Calculated properties

Calculations on monoclinic Cu4SiGeS4Te2 (Cm, #8) with r2SCAN+SOC yield a ΔHf of -0.35 eV/atom.
With GGA-PBEsol, we obtain for orthorhombic YInO3 (Pna21, #33) a ΔHf of -2.60 eV/atom.